{"compound": "SnLaOS2", "space_group": "P4/nmm, No. 129", "method": "DFT-r2SCAN", "luminous transmittance of a 10 nm thick film [%]": 61, "bandwidth of hyperbolic dispersion [eV]": 0.87, "mean imaginary part of the interband dielectric function from 800 to 2500 nm": 1.7}
{"compound": "LaRh3C", "space_group": "Pm-3m", "method": "DFT-r2SCAN", "principal component of the electric field gradient at the lanthanum site [×10²¹ V/m²]": 0.00, "principal component of the electric field gradient at the rhodium site [×10²¹ V/m²]": -1.54, "η of the EFG at Rh": 0.00, "principal component of the electric field gradient at the carbon site [×10²¹ V/m²]": 0.00}
{"compound": "PbS", "space_group": "Cmcm", "method": "r2SCAN+rVV10 shifted to the HSE06 gap", "index of refraction along a at a wavelength of 589 nm": 4.56, "index of refraction along b at a wavelength of 589 nm": 3.76, "real part of the refractive index for E ∥ c at 589 nm": 4.67, "observed": "PbS (Fm-3m): refractive index = 3.88 (at 413.3 nm), refractive index = 4.24 (at 1900 nm)"}
{"compound": "InLa2SrO", "space_group": "P4/mmm, No. 123", "method": "r2SCAN+rVV10", "avg. Bader vol. (Sr) [Å³]": 19.8, "avg. Bader vol. (La) [Å³]": 26.4, "avg. Bader vol. (In) [Å³]": 45.7, "avg. Bader vol. (O) [Å³]": 13.6}
{"compound": "MoCuO4-III", "method": "r2SCAN shifted to the HSE06 gap", "direct-transition absorption onset at α = 1 × 10⁴ cm⁻¹ [eV]": 3.26, "theoretical onset–gap separation (E_onset − E_gap) [eV]": 0.03, "direct-transition absorption onset at α = 10 × 10⁴ cm⁻¹ [eV]": 3.45, "linear absorption coefficient (direct transitions, 589 nm) [per μm]": 0.00, "limiting efficiency of a 0.5-micrometre-thick solar cell based on the direct absorption spectrum [%]": 2.4}
{"compound": "LaYS3", "space_group": "P21/m", "method": "r2SCAN+rVV10", "electron effective mass me* along the b direction [mₑ]": 0.38, "effective electron mass at 11° to the c direction [mₑ]": 0.44, "effective mass of electrons at an angle of 11° to the normal of the (100) plane [mₑ]": 1.5}
{"compound": "ordered K1.5Na0.5ZrO3", "space_group": "C2/m, No. 12", "method": "DFT-r2SCAN", "formation energy relative to the convex hull [meV/atom]": 0.0, "E_coh [eV atom⁻¹]": 5.42, "density [g/cc]": 3.98}
{"compound": "PrLaCs2S4", "space_group": "P2/m, No. 10", "method": "r2SCAN+rVV10", "electron band mass [mₑ]": 0.58}
{"compound": "Rb2CuF6", "space_group": "I4/mmm", "method": "r2SCAN shifted to the HSE06 gap", "index of refraction at 589 nm for light polarized perpendicular to the c-axis": 1.95, "real part of the refractive index for E ∥ c at 589 nm": 2.19}
{"compound": "C16H12Cl2HgN4O2", "space_group": "P-1, No. 2", "method": "DFT-HSE06", "theoretical minimum direct energy gap [eV]": 3.48, "theoretical band gap including spin-orbit coupling [eV]": 2.85, "theoretical minimum direct band gap with spin-orbit coupling [eV]": 3.48}
{"compound": "RhOF", "space_group": "P2_1, No. 4", "method": "DFT-r2SCAN", "spacing between the uppermost valence band and the next one of like spin [eV]": 0.13}
{"compound": "MnCs2Te2", "space_group": "Ibam, No. 72", "method": "r2SCAN+rVV10", "spacing between the uppermost valence band and the next one of like spin [eV]": 0.05}
{"compound": "PdNiW", "space_group": "Cmcm, No. 63", "method": "DFT-r2SCAN", "mean imaginary part of the interband dielectric function from 800 to 2500 nm": 35}
{"compound": "Al2Ir2CoFeHf2", "space_group": "P-4m2, No. 115", "method": "DFT-r2SCAN", "ρλ product along the least favorable axis [×10⁻¹⁶ Ω m²]": 42.3}
{"compound": "CdLi6I8", "space_group": "Fm-3m, No. 225", "method": "r2SCAN + spin-orbit coupling", "valence-band spin splitting Δv [meV]": 0.00, "α (VB spin splitting) [eV Å]": 0.00, "CB spin splitting [meV]": 0.00, "conduction-band spin-splitting coefficient α [eV Å]": 0.00}
{"compound": "Ca6Se5", "space_group": "C2/m, No. 12", "method": "r2SCAN+rVV10 shifted to the HSE06 gap", "refractive index extrapolated to infinite wavelength": 2.58, "ε∞": 6.65, "index of refraction n for 589 nm light": 2.37, "optical birefringence (λ → ∞)": 0.016, "optical anisotropy Δn (589 nm)": 0.513, "direct-transition absorption onset at α = 1 × 10⁴ cm⁻¹ [eV]": 1.12}